First-principles data

## orthorhombic BaSrLa2Cu2S6 (Amm2)
DFT-r2SCAN results
remark: doubtful: the cell and its end members may not have kept one structure
excess enthalpy over a mechanical mixture of Cmcm BaLaCuS3 and Cmcm SrLaCuS3: 3.944 meV/atom